First-principles data

* GaPd6CaSr (space group Cm): PET-OMAD-S (machine-learned potential) transverse elastic wave velocity in the polycrystal 2.003 km s⁻¹, θD from the mean sound velocity 255.5 K
* FeVMn4Ge2N2 (space group I422): PET-OMat-S (machine-learned potential) transverse elastic wave velocity in the polycrystal 2.972 km s⁻¹, θD from the mean sound velocity 439.2 K
* Mn3CuIn4 (space group I4/mmm): SevenNet-0 (machine-learned potential) (remark: not the ground state) transverse elastic wave velocity in the polycrystal 1.663 km s⁻¹, θD from the mean sound velocity 213.4 K
* Y4CaSrO8 (space group Amm2): SevenNet-0 (machine-learned potential) transverse elastic wave velocity in the polycrystal 2.827 km s⁻¹, θD from the mean sound velocity 384.1 K
* PdPt3Ni6 (space group Pm): EAM (force field) transverse elastic wave velocity in the polycrystal 1.942 km s⁻¹, θD from the mean sound velocity 283.0 K
* Ag4Nb3HfGe8 (space group I4mm): PET-OMat-S (machine-learned potential) transverse elastic wave velocity in the polycrystal 2.198 km s⁻¹, θD from the mean sound velocity 283.2 K
* IrMnLiO6 (space group P312): PBEsol (remark: doubtful) transverse elastic wave velocity in the polycrystal 2.490 km s⁻¹, θD from the mean sound velocity 375.6 K
* GaAl3Cu4Te8 (space group C2): SevenNet-0 (machine-learned potential) transverse elastic wave velocity in the polycrystal 1.814 km s⁻¹, θD from the mean sound velocity 199.9 K
* Mo6CuPt (space group Pm-3): EAM (force field) transverse elastic wave velocity in the polycrystal 3.014 km s⁻¹, θD from the mean sound velocity 400.4 K
* La4Fe4Si5Ge3 (space group Cm): SevenNet-0 (machine-learned potential) transverse elastic wave velocity in the polycrystal 2.209 km s⁻¹, θD from the mean sound velocity 279.6 K
* GaSc2Y3Se6 (space group Cm): r2SCAN transverse elastic wave velocity in the polycrystal 2.764 km s⁻¹, θD from the mean sound velocity 320.6 K
* Rb4Cs4TeSe3 (space group I4mm): SevenNet-0 (machine-learned potential) transverse elastic wave velocity in the polycrystal 1.194 km s⁻¹, θD from the mean sound velocity 108.1 K
* AlGaMgS3Te (space group P1): PBEsol transverse elastic wave velocity in the polycrystal 2.372 km s⁻¹, θD from the mean sound velocity 272.0 K
* Sc2YGdO6 (space group Pmn2_1): SevenNet-l3i5+D3(BJ) (machine-learned potential) transverse elastic wave velocity in the polycrystal 3.622 km s⁻¹, θD from the mean sound velocity 520.2 K
* Mg3Sr2BaO6 (space group C2): SevenNet-0 (machine-learned potential) transverse elastic wave velocity in the polycrystal 3.017 km s⁻¹, θD from the mean sound velocity 394.4 K
* Au6CsFrSe4 (space group C2/m): PET-MAD-S 1.6 (machine-learned potential) transverse elastic wave velocity in the polycrystal 0.848 km s⁻¹, θD from the mean sound velocity 89.59 K
* LaNa2SbTe3S (space group Pm): PBEsol transverse elastic wave velocity in the polycrystal 1.743 km s⁻¹, θD from the mean sound velocity 185.5 K
* Hg4Mg2S2Te3Se (space group P1): PET-OMat-S+D3(BJ) (machine-learned potential) transverse elastic wave velocity in the polycrystal 1.436 km s⁻¹, θD from the mean sound velocity 155.3 K
* Zn3Cd3S2Te2Se2 (space group Pm): Stillinger-Weber (force field) transverse elastic wave velocity in the polycrystal 2.364 km s⁻¹, θD from the mean sound velocity 265.2 K
* Sn3Ge2 (space group Imma): PET-OMAD-S (machine-learned potential) transverse elastic wave velocity in the polycrystal 1.927 km s⁻¹, θD from the mean sound velocity 206.9 K
* Pt3AgAu (space group Cm): PET-OMAD-S (machine-learned potential) transverse elastic wave velocity in the polycrystal 1.624 km s⁻¹, θD from the mean sound velocity 218.7 K
* TlVNb4 (space group Amm2): PET-OMat-S (machine-learned potential) transverse elastic wave velocity in the polycrystal 2.187 km s⁻¹, θD from the mean sound velocity 278.6 K
* ZrMgK2Se4 (space group P2/m): PBEsol transverse elastic wave velocity in the polycrystal 2.423 km s⁻¹, θD from the mean sound velocity 271.9 K
* MgCd3S3Se (space group Pmmm): MACE-MPA-0 (machine-learned potential) transverse elastic wave velocity in the polycrystal 2.448 km s⁻¹, θD from the mean sound velocity 295.7 K